[r²SCAN+rVV10] Rb2KUSe4 (space group P2/m): electron effective mass along b = 3.0 m_e, me* along [101] = 34 m_e